First-principles data

A surface O atom (bonded to H and Si, and to Al of the adsorbate; donating an H bond to O; 0.5 Å below the adsorbate-free surface's top heavy atom) beside the adsorbed product of the step O-H* + AlCl3 → O-AlCl2* + HCl on amorphous SiO2 with 4.1 OH per nm² (coverage 0.69 per nm²) was studied in r2SCAN on r2SCAN+rVV10 geometries (remark: one small patch, and a learned potential made the glass; the surface is metastable, as it has a lower form; the product may have lower forms), where its Q$_{Bader}$ of O (ground state) equals -1.58 e and its O Bader charge (core-hole state, incl. hole charge) equals -0.92 e.